[LDA] In3GaSb2As2 (Amm2): enthalpy of mixing ΔH_mix from the Amm2 end members In3GaAs4 and In3GaSb4 = 2.099 meV atom⁻¹
[HSE06] Ti2Nb2CN3 (P4/mmm), neutral Nb-on-Ti antisite (next to 6 N), 32-atom cell: electronic density of states near the Fermi level (within about 0.4 eV) = 0.357 states/eV per atom